Simulation summary

According to LAK, La in place of Ti in a stack of (010) monoclinic HfO2 between (001) TiN electrodes (d = 1.0 Å from the electrode's outermost plane, interface 1, 5 N + 1 O coordination, 9.4×10¹³ cm^-2) (remark: one site in one model; includes a wider rearrangement of the stack; only its sign was checked against measurements) has a change in electron barrier height, ΔΦ_B,n (positive = higher EWF) of -0.13 eV.